* VTaCN (Pmm2), uniaxial [100] strain of +1.5%: MACE-MPA-0 (machine-learned potential) strain energy per atom 3.747 meV per atom, uniaxial stress (tension positive) 7.933 GPa
* HfSnSe4 (C2/m), +3.6% biaxial strain in the (100) plane, other dimensions held: PBE+D3(BJ) strain energy per atom 24.51 meV per atom, half-trace of the in-plane stress tensor (compression negative) 4.097 GPa
* SiGe (P21/m), +2.4% biaxial strain in (001), no Poisson relaxation: CHGNet 0.3.0 (machine-learned potential) strain energy per atom 8.523 meV per atom, half-trace of the in-plane stress tensor (compression negative) 2.341 GPa
* MoS2, two-dimensional (2D) nanosheet, in-plane uniaxial ε = +1%, ⊥ shortest lattice translation: DFT-PBE strain energy per atom 1.006 meV per atom, 2D uniaxial stress σ (positive in tension) 1.207 N/m
* Zn2NCl (P3m1), +2% biaxial strain in (0001), no Poisson relaxation: PBE+D3(BJ) strain energy per atom 7.605 meV per atom, half-trace of the in-plane stress tensor (compression negative) 3.608 GPa
* MgInAlO4 (R3m), +1% uniaxial strain along [1-100]: MACE-MPA-0 (machine-learned potential) strain energy per atom 0.577 meV per atom, uniaxial stress (tension positive) 1.607 GPa
* Co9WTa2 (R3m), +1.5% strain along [11-20], no Poisson relaxation: EAM (force field) strain energy per atom 2.285 meV per atom, uniaxial stress (tension positive) 3.884 GPa
* BaPSe3 (P21/c), +1.6% uniaxial strain along [001], other dimensions held: PET-OMat-S (machine-learned potential) strain energy per atom 1.124 meV per atom, uniaxial stress (tension positive) 0.724 GPa
* rock-salt CaTe (Fm-3m), +1% uniaxial strain along [001]: WC strain energy per atom 0.833 meV per atom, uniaxial stress (tension positive) 0.845 GPa
* LuCsS2 (P63/mmc), +3% biaxial strain in (0001), no Poisson relaxation: PET-OMAD-S+D3(BJ) (machine-learned potential) strain energy per atom 13.18 meV per atom, half-trace of the in-plane stress tensor (compression negative) 2.633 GPa
* Zn2Hg2S3Se (Pmm2), +1.6% uniaxial strain along [100], other dimensions held: Stillinger-Weber (force field) strain energy per atom 2.069 meV per atom, uniaxial stress (tension positive) 1.784 GPa
* Janus SnSSe, biaxial ε_∥ = -0.5%, (0001) plane: r2SCAN+D3(BJ) strain energy per atom 0.594 meV per atom, half-trace of the in-plane stress tensor (compression negative) -0.753 GPa
* Fe3Co2Ni7 (Amm2), +1% uniaxial strain along [001]: MACE-MPA-0 (machine-learned potential) strain energy per atom 0.865 meV per atom, uniaxial stress (tension positive) 2.444 GPa
* alpha-Li3N, biaxial ε_∥ = -1%, (0001) plane: DFT-PBE strain energy per atom 1.081 meV per atom, half-trace of the in-plane stress tensor (compression negative) -1.607 GPa
* 2H-ZnS, uniaxial [0001] strain of +0.75%: DFT-PBEsol strain energy per atom 0.342 meV per atom, uniaxial stress (tension positive) 0.935 GPa
* YAgTe2 (P-421m), -1% uniaxial strain along [110]: DFT-PBEsol strain energy per atom 0.569 meV per atom, uniaxial stress (tension positive) -0.629 GPa
* ZrTiNTe2, two-dimensional (2D) nanosheet, isotropic in-plane strain of +0.75%: MACE-MPA-0 (machine-learned potential) strain energy per atom 1.066 meV per atom, mean in-plane 2D stress (positive = tensile) 1.098 N/m
* FeMn (Pm-3m), uniaxial [111] strain of -3%: MACE-MPA-0 (machine-learned potential) strain energy per atom 10.77 meV per atom, uniaxial stress (tension positive) -10.94 GPa
* Nb2Ti2CN3 (Pmmm), uniaxial [010] strain of +1%: PET-OMAD-S (machine-learned potential) strain energy per atom 1.666 meV per atom, uniaxial stress (tension positive) 5.183 GPa
* InGaPAs (R3m), +1% biaxial strain in the (0001) plane, other dimensions held: PET-OMat-S (machine-learned potential) strain energy per atom 2.272 meV per atom, half-trace of the in-plane stress tensor (compression negative) 1.412 GPa
* MnS (P63/mmc), -0.8% uniaxial strain along [11-20]: PET-OMat-S (machine-learned potential) strain energy per atom 0.208 meV per atom, uniaxial stress (tension positive) -0.574 GPa
* AlSb (F-43m), -3% uniaxial strain along [111], other dimensions held: PET-MAD-S 1.6 (machine-learned potential) strain energy per atom 7.677 meV per atom, uniaxial stress (tension positive) -2.913 GPa
* CdCaBr4 (P2/m), uniaxial [001] strain of -1.5%: PET-OMAD-S+D3(BJ) (machine-learned potential) strain energy per atom 0.653 meV per atom, uniaxial stress (tension positive) -0.500 GPa
* Mg4Zn3O7 (R-3m), +1.5% uniaxial strain along [1-100]: rigid-ion Morse (force field) strain energy per atom 1.707 meV per atom, uniaxial stress (tension positive) 3.879 GPa